* Gd2SnGe6 [C2/m]: PBE+U magnetization M 0.0 μB per atom
* Fe9Pt2Pd [P4/mmm]: PW91 magnetization M 2.1 μB per atom